DFT results

wurtzite AlN (P63mc), Pd on Al's site, charge -1, spin 1, about Cs symmetry, nucleus: N with 4 Al at 1.90 to 1.91 Å, 3.04 Å from the atom with the most spin | PBEsol on HSE06 geometries | isotropic part of the nitrogen-14 hyperfine tensor 4.80 MHz | ¹⁴N anisotropic hyperfine constant b (A∥ = a + 2b) 0.86 MHz | e²Qq/h (¹⁴N) 0.16 MHz | spin-up minus spin-down electron count in the atom's Voronoi cell 0.038 electrons